Calculated properties

r2SCAN+rVV10 predicts that rhombohedral BCdF7Mg (space group R-3) has a shear modulus of 23 GPa and a Young's modulus of 55 GPa.